DFT results

Calculations on a Cl atom (in Cl3Hf; bonded to Hf; one of 3 alike) of the adsorbed product of the step C-H* + HfCl4 → C-HfCl3* + HCl on monolayer-H-terminated diamond(111) (one H per top C) (coverage 1.14 per nm²) with r²SCAN+rVV10 (remark: the product may have lower forms) yield a bond length Cl-Hf of 2.32 Å and a height above the adsorbate-free surface's top heavy atom of 3.4 Å.